Calculated properties

An In atom (bonded to 6 O; 3.59 Å from the defect) at an O vacancy holding two H (charge +2; as one H on metal and a hydroxyl; the missing O was bonded to 4 Zn; nearest metals Zn at 1.7 Å, Zn at 2.0 Å, Zn at 2.2 Å, Zn at 2.6 Å and In at 3.1 Å) in a-InZnO (In:Zn = 1:5) was studied in DFT (r2SCAN) (remark: such values missed their lab check, which had only other elements; a learned potential made the glass; includes a lasting rearrangement of the glass; the sign means little, as η is near 1), where its quadrupole coupling C_Q of ¹¹⁵In equals 88 MHz and its field-gradient asymmetry η equals 0.95. a near-interface H interstitial at coherently strained In0.5Ga0.5P on GaAs(001) (4.2 Å into the GaAs from interface 1, bonded to 1 As + 1 Ga at charge +1, bonded to 1 Ga at charge -1) was studied in hybrid DFT (HSE06) (remark: one site in one model; a metastable level; this method missed its lab check; includes rebonding), where its mass-weighted displacement ΔQ between the charge states (0/-1) equals 9.7 amu^½ Å. An N atom (in C6H18N3Ti; bonded to 2 C and Ti, and to Ga of the surface) of the adsorbed product of the step O-H* + Ti(NMe2)4 → O-Ti(NMe2)3* + HNMe2 on hydroxylated β-Ga2O3(010) at a terminal OH coverage of 5.8 nm⁻² and a bridging OH coverage of 5.8 nm⁻² (coverage 0.73 per nm²) was studied in r²SCAN+rVV10 (remark: the product may have lower forms), where its shortest bond length N-C equals 1.46 Å, its longest bond length N-C equals 1.47 Å, its bond length N-Ti equals 2.16 Å, its bond length N-Ga (to the surface) equals 2.08 Å and its height above the adsorbate-free surface's top heavy atom equals 0.3 Å. Within r²SCAN on r²SCAN+rVV10 geometries, a C atom (bonded to 2 H, and to 3 Mo of the surface) of intact adsorbed CH2 on clean Mo(110) (coverage 0.89 per nm²) is found to have a Bader charge of C (ground state) of -0.94 e, a Bader charge of C (with the core hole, counting its charge) of -1.38 e and an adsorbate's gain of Bader electrons with the core hole (which overstates the charge transfer) of 0.82. Within ωB97X-D3(BJ), the gas-phase oxygen transfer RuH2(PF3)3 + N2O → RuH2(O)(PF3)3 + N2 is found to have a Hirshfeld charge on the Ru in the first reactant of 0.06 e, a N-O distance (reacting bond in the second reactant) of 1.18 Å, a N-O Mayer bond order (reacting bond in the second reactant) of 1.74 and a Hirshfeld charge on the N at the reaction site in the second reactant of 0.22 e. gaseous Te(OMe) (name: methoxotellurium) was studied in G0W0@ωB97X-D3(BJ)//ωB97X-D3(BJ) (remark: not checked against measurements), where its binding energy of occupied level 7 (counted from the highest, with levels of like energy grouped) equals 15.8 eV, its binding energy of occupied level 8 (counted from the highest, with levels of like energy grouped) equals 18.9 eV, its binding energy of occupied level 9 (counted from the highest, with levels of like energy grouped) equals 19.7 eV, its binding energy of occupied level 10 (counted from the highest, with levels of like energy grouped) equals 22.6 eV and its binding energy of occupied level 11 (counted from the highest, with levels of like energy grouped) equals 31.0 eV. Within r²SCAN ΔSCF on r²SCAN+rVV10 geometries, a surface Ti atom (bonded to 5 O, and to Cl of the adsorbate; 0.8 Å below the adsorbate-free surface's top heavy atom) beside intact adsorbed Cl2 on clean (101)-oriented anatase-type TiO2 surface (coverage 0.86 per nm²) (remark: its lab check passed, but had no case like this; its calibration, in a metal, may not carry over; less sure for a transition metal in a compound) is found to have a core-level Ti 2p3/2 binding energy (from the vacuum level of the adsorbate-free surface, calibrated to one measured line) of 463.29 eV. C on N's site next to O on N's site in wurtzite AlN (P63mc) (charge -1, spin 1/2, about Cs symmetry, nucleus: C with 4 Al at 1.89 to 1.90 Å, part of the defect, 3.57 Å from the atom with the most spin) was studied in r²SCAN on HSE06 geometries (remark: this charge is never the stable one), where its net spin on the atom (in its Voronoi cell) equals 0.003 electrons. Within DFT (r2SCAN), I trapped at a vacancy of Ti in TiC (Fm-3m) (I next to 6 C) is found to have a vibrational energy ħω of I in the fixed host (lowest of three modes) of 19 meV, a vibrational energy ħω of I in the fixed host (middle of three modes) of 19 meV and a vibrational energy ħω of I in the fixed host (highest of three modes) of 19 meV. Within ωB97M-V//ωB97X-D3(BJ), HfF4 + SiCl4 → HfClF3 + SiCl3F (gas-phase ligand exchange) (remark: not checked against measurements) is found to have a reaction enthalpy at 298 K of -29.9 kJ/mol, a Gibbs energy of reaction at 100 °C and 1 bar of -38.3 kJ/mol, a Gibbs energy of reaction at 200 °C and 1 bar of -40.5 kJ/mol, a Gibbs energy of reaction at 300 °C and 1 bar of -42.6 kJ/mol and a Gibbs energy of reaction at 400 °C and 1 bar of -44.6 kJ/mol. Within harmonic transition-state theory on r²SCAN+rVV10//rev-vdW-DF2, Si3H8* splitting into SiH3SiH2* and SiH3* on the (112) facet of tetragonal MoSi2, Si-terminated, with 4.0 N(CH3)2 per nm² preadsorbed (1.24 nm² cell) (remark: the same calculation in rev-vdW-DF2 missed its lab check on clean surfaces' barriers; an adsorbed state may be short-lived; only an estimate, as no saddle converged) is found to have a log10 of the backward rate constant in s⁻¹ (300 °C, per site at unit coverages) of -5.1. TiCl4 adsorbed on Al-terminated γ-TiAl(110) precovered with 3.7 CH3CH(CH2)CH3 per nm² (1.37 nm² cell) was studied in optB88-vdW//rev-vdW-DF2 (remark: the same calculation in rev-vdW-DF2 missed its lab check on clean surfaces; the layer rearranges into a higher form than its reference, and a lower one may exist; may include a further rebuilding of the surface), where its adsorption energy (negative if bound) equals -0.88 eV and its change in adsorption energy from the clean surface (positive if weaker) equals 1.62 eV. A Zn atom (bonded to 3 O and 1 H; to 4 O without the defect; 1.75 Å from the defect) at an O vacancy with one H 3.2 Å away (charge -1; as H on metal; the missing O was bonded to 4 Zn; the metals nearest to the vacant site are Zn at 1.5 Å, Zn at 1.6 Å, Zn at 2.0 Å, Zn at 2.7 Å and Zn at 3.2 Å) in a-InZnO (In:Zn = 1:3) was studied in DFT (r2SCAN) (remark: not checked against measurements; a learned potential made the glass; it may ionize in a larger cell; metals trap two of the electrons, and in HSE06 such forms are almost never as stable as charge +1; without the cell's charged background, about 0.2 eV higher per unit of positive charge; with the core hole its sign may differ), where its initial-state Zn 1s binding-energy shift (relative to its element's mean in the defect-free film) equals 0.04 eV and its initial-state Zn 1s binding-energy shift (relative to the same atom without the defect) equals -0.04 eV. An In atom (with a share of the trapped electrons; neighbours O at 2.15, 2.25, 2.26, 2.26 and 2.47 Å; nearest metal Zn at 2.60 Å; 4.14 Å from the defect) at interstitial H (charge -1; as a hydroxyl; nearest metals Zn at 2.5 Å, Zn at 2.5 Å, Zn at 2.7 Å, Ga at 2.8 Å and In at 3.1 Å) in amorphous In-Ga-Zn oxide (In:Ga:Zn = 1:1:2) was studied in LAK ΔSCF on r²SCAN geometries (remark: not checked against measurements; a learned potential made the glass; it may ionize in a larger cell; metals trap two of the electrons, and in HSE06 such forms are almost never as stable as charge +1; includes a lasting rearrangement of the glass; without the cell's charged background, about 0.2 eV higher per unit of positive charge), where its core-level In 3d binding-energy shift (relative to its element's mean in the defect-free film) equals -0.96 eV. the reaction SiBrI2* → SiI2* + Br* on Si-terminated HfSi(210) (axes b < c < a) was studied in optB88-vdW//rev-vdW-DF2 (remark: not checked against measurements), where its reaction energy (each species adsorbed separately) equals -0.48 eV. Within PBEsol on HSE06 geometries, a Ti dopant on a Zr site adjacent to an Y dopant on a Zr site (Ti_Zr–Y_Zr) in monoclinic ZrO2 (charge 0, spin 1/2, about C1 symmetry) (remark: a lower, rearranged state exists) is found to have a net spin on all the O atoms of 1.03 electrons, a net spin on all the Ti atoms of -0.01 electrons, a net spin on all the Y atoms of 0.01 electrons and a net spin on all the Zr atoms of -0.02 electrons. SiC (polytype 3C, space group F-43m, dopant In, C-site dopant occupancy 6.25%, concentration 3.0×10²¹ cm⁻³) (periodic array of neutral dopants, at the undoped r2SCAN lattice, no spin-orbit coupling) was studied in LAK on r²SCAN geometries (remark: not checked against measurements; the valence band edge is ill-defined), where its calculated mean energy of the lowest majority-spin impurity band in the gap (above the valence band edge) equals 1.07 eV, its calculated bottom of the lowest majority-spin impurity band in the gap (above the valence band edge) equals 0.86 eV, its calculated top of the lowest majority-spin impurity band in the gap (above the valence band edge) equals 1.54 eV, its filling of the lowest majority-spin impurity band in the gap equals 100 %, its share on In of the lowest majority-spin impurity band in the gap equals 32 % and its share on In's neighbors of the lowest majority-spin impurity band in the gap equals 27 %. Within r²SCAN ΔSCF, amorphous In-Ga-Zn oxide (In:Ga:Zn = 1:2:1) (defect-free, quenched sample 7) (remark: such values missed their lab check; a learned potential made the glass) is found to have a change in the mean binding-energy difference O 1s less In 3d (relative to crystalline In2O3) of 0.29 eV, a change in the mean binding-energy difference O 1s less Ga 2p (relative to crystalline β-Ga2O3) of -0.15 eV and a change in the mean binding-energy difference O 1s less Zn 2p (relative to crystalline ZnO) of -0.23 eV. An In atom (neighbours O at 2.18, 2.18, 2.19 and 2.22 Å; H at 1.89 and 2.10 Å; nearest metal Zn at 3.00 Å; 1.89 Å from the defect) at an O vacancy holding two H (charge 0; as two H on metals; the missing O was bonded to 3 In and 1 Zn; nearest metals In at 2.0 Å, Zn at 2.1 Å, In at 2.2 Å, In at 2.3 Å and Zn at 3.6 Å) in amorphous In-Ga-Zn oxide (In:Ga:Zn = 2:1:2) was studied in LAK on r²SCAN geometries (remark: such values missed their lab check, which had only other elements; a learned potential made the glass), where its quadrupole coupling C_Q of ¹¹⁵In equals -171 MHz and its field-gradient asymmetry η equals 0.82. Within hybrid DFT (HSE06), interstitial Ga near the interface of amorphous Al2O3 on amorphous InGa3Zn2O8 (6.8 Å into the amorphous InGa3Zn2O8 from interface 1, bonded to 4 O at charge +3, bonded to 1 In + 3 O at charge +1, Fermi level at the VBM of amorphous InGa3Zn2O8, against α-Ga) (remark: one site in one model; includes a wider rearrangement of the stack; a hybrid's energy for a metal is a doubtful reference; not checked against measurements) is found to have a formation energy (charge +2) of -4.43 eV. Within PBEsol on HSE06 geometries, C on the Si site adjacent to a Mg dopant on a Si site (C_Si–Mg_Si) in 4H-SiC (4H polytype, charge +1, spin 3/2, on the hexagonal site of Si and the quasi-cubic site of Si, about Cs symmetry, nucleus: Mg with 4 C at 2.13 to 2.24 Å, part of the defect, 3.02 Å from the atom with the most spin) is found to have a net spin on the atom (in its Voronoi cell) of 0.084 electrons. Ni on Ti's site in Pb2ZrTiO6 (R3m) was studied in DD-RSH-CAM, where its distance from the Ni atom to its nearest neighbour, O (charge +2) equals 1.82 Å, its displacement of the Ni atom from the lattice site (charge +2) equals 0.49 Å, its distance from the Ni atom to its nearest neighbour, O (charge -2) equals 2.06 Å and its displacement of the Ni atom from the lattice site (charge -2) equals 0.08 Å. An O atom (bonded to 3 Ga at 1.83 to 2.06 Å) in a-GaZnO (Ga:Zn = 5:1) (defect-free, quenched sample 7) was studied in r²SCAN with semicore states (remark: such values missed their lab check; a learned potential made the glass), where its quadrupole coupling C_Q of ¹⁷O equals 4.92 MHz. A N dopant on an O site adjacent to interstitial Li (N_O–Li_i) in ZnO (charge +1, spin 1/2, about Cs symmetry, nucleus: O with 4 Zn at 1.94 to 2.01 Å, 3.24 Å from the atom with the most spin, mean of 2 alike) was studied in hybrid DFT (HSE06), where its principal ¹⁷O hyperfine value (smallest in size) equals 0.38 MHz, its principal ¹⁷O hyperfine value (middle in size) equals 0.44 MHz, its principal ¹⁷O hyperfine value (largest in size) equals -16.9 MHz and its core-polarization part of the isotropic ¹⁷O hyperfine coupling equals 4.83 MHz. Within hybrid DFT (HSE06), C on B's site next to interstitial H in BN (F-43m) (charge -1, spin 1/2, about Cs symmetry, nucleus: N with 3 B at 1.48 to 1.49 Å, 1.96 Å from the atom with the most spin) (remark: this charge is never the stable one) is found to have a principal ¹⁴N hyperfine value (smallest in size) of 65.7 MHz, a principal ¹⁴N hyperfine value (middle in size) of 65.8 MHz, a principal ¹⁴N hyperfine value (largest in size) of 110 MHz and a core-polarization part of the isotropic ¹⁴N hyperfine coupling of -13.6 MHz. Within DFT-PBEsol, an iridium adatom on silver (100) (remark: the same calculation in r2SCAN+rVV10 missed its lab check on metal adatoms; functionals disagree on its spin) is found to have an adsorption energy from the free atom (negative if bound) of -4.683 eV. Within DD-r²SCAN, O on P's site next to Sn on In's site in zinc-blende InP (F-43m) (in its lowest form at each charge) (remark: the pair may not be bound) is found to have a lowest principal value of the elastic dipole (positive if it expands the crystal) (charge +2, Fermi level at the valence band top) of -6.1 eV, a middle principal value of the elastic dipole (positive if it expands the crystal) (charge +2, Fermi level at the valence band top) of -5.8 eV and a highest principal value of the elastic dipole (positive if it expands the crystal) (charge +2, Fermi level at the valence band top) of 1.6 eV. A freestanding 1.12-nm-thick (101)-oriented thin film of tetragonal Al2Cu (I4/mcm) (18 atomic layers, both faces Al-terminated and cut 0.34 Å above the next Cu layer, with 4.3 Cl atoms/nm² adsorbed in an ordered layer on the top face, 300 K, current along [1-1-1], by projection on atomic spheres) was studied in DFT (r2SCAN), where its share of the ballistic conductance (layer 12 from the top, Al) equals 3.8 %, its share of the ballistic conductance (layer 13 from the top, Al) equals 3.1 %, its share of the ballistic conductance (layer 14 from the top, Cu) equals 9.2 %, its share of the ballistic conductance (layer 15 from the top, Al) equals 3.4 %, its share of the ballistic conductance (layer 16 from the top, Al) equals 3.4 % and its share of the ballistic conductance (layer 17 from the top, Cu) equals 8.4 %. One Ne atom in GeSe2 glass (at one cell's bottleneck, in a ring of 11 Ge and 11 Se atoms, centred 2.49 Å from the nearest atom of the undisturbed glass, closest contact Ne to Se 2.75 Å) was studied in r²SCAN+rVV10 (remark: a learned potential made the glass; the top is approximate, as no saddle converged), where its length of the hop over the barrier equals 8.0 Å, its largest net move of an atom of the glass in the hop over the barrier equals 0.2 Å, its barrier of that single hop from its shallower side (at coarser settings) equals 0.37 eV and its barrier of that single hop from its deeper side (at coarser settings) equals 0.39 eV. Within DFT (r2SCAN), a free-standing [100] NW (diameter 0.76 nm) of cubic HfN (Fm-3m) (18 atoms per repeat, as Hf9N9, 300 K, current along the wire, by projection on atomic spheres) is found to have a share of the ballistic conductance (on the undercoordinated atoms) of 89.0 %. Within PBEsol on r²SCAN geometries, Na on Os's site in OsAl (Pm-3m) (remark: not checked against measurements) is found to have a solution energy (against bulk Na and bulk Os) of 2.28 eV. An ordered monolayer of the phosphonic acid C6H6F9O3P (R-PO(OH)2 → RPO3H* + H*, R = 1H,1H,2H,2H-perfluorohexyl, H* on a surface anion) on clean rutile SnO2(110) (3.11 molecules per nm², 2 per cell) was studied in rev-vdW-DF2 (remark: not checked against measurements; sensitive to the slab's thickness; a proton has passed between the heads, so the equation gives their average form), where its reaction energy per molecule (from the uncoated surface and the gas, negative if favourable) equals -3.59 eV and its reaction energy per area (from the uncoated surface and the gas, negative if favourable) equals -11.2 eV/nm².